DFT results

* MnP-type NiSi [Pnma], r2SCAN structure, axes b < a < c: HSE06 + Boltzmann transport with a constant mean free path (remark: not checked against measurements) transverse orbital magnetoresistance Δρ/ρ (averaged over three axes, with field times mean free path at 100 T nm) 1.1 %, transverse orbital magnetoresistance Δρ/ρ (averaged over three axes, with field times mean free path at 1000 T nm) 26 %, longitudinal orbital magnetoresistance Δρ/ρ (averaged over three axes, with field times mean free path at 100 T nm) 0.32 %, longitudinal orbital magnetoresistance Δρ/ρ (averaged over three axes, with field times mean free path at 1000 T nm) 8.1 %
* Lu5Pb3 [P6_3/mcm, no. 193], r2SCAN structure: LAK + Boltzmann transport with a constant mean free path (remark: not checked against measurements) transverse orbital magnetoresistance Δρ/ρ (averaged over three axes, with field times mean free path at 100 T nm) 3.2 %, transverse orbital magnetoresistance Δρ/ρ (averaged over three axes, with field times mean free path at 1000 T nm) 66 %, longitudinal orbital magnetoresistance Δρ/ρ (averaged over three axes, with field times mean free path at 100 T nm) 1.3 %, longitudinal orbital magnetoresistance Δρ/ρ (averaged over three axes, with field times mean free path at 1000 T nm) 22 %
* cubic SrNbO3, r2SCAN structure: PBEsol + Boltzmann transport with a constant mean free path (remark: not checked against measurements) transverse orbital magnetoresistance Δρ/ρ (averaged over three axes, with field times mean free path at 100 T nm) 0.37 %, transverse orbital magnetoresistance Δρ/ρ (averaged over three axes, with field times mean free path at 1000 T nm) 12 %, longitudinal orbital magnetoresistance Δρ/ρ (averaged over three axes, with field times mean free path at 100 T nm) 0.14 %, longitudinal orbital magnetoresistance Δρ/ρ (averaged over three axes, with field times mean free path at 1000 T nm) 1.9 %
* Rh5B4 [P6_3/mmc, no. 194], r2SCAN structure: HSE06 + Boltzmann transport with a constant mean free path (remark: not checked against measurements) transverse orbital magnetoresistance Δρ/ρ (averaged over three axes, with field times mean free path at 100 T nm) 2.5 %, transverse orbital magnetoresistance Δρ/ρ (averaged over three axes, with field times mean free path at 1000 T nm) 58 %, longitudinal orbital magnetoresistance Δρ/ρ (averaged over three axes, with field times mean free path at 100 T nm) 1.3 %, longitudinal orbital magnetoresistance Δρ/ρ (averaged over three axes, with field times mean free path at 1000 T nm) 20 %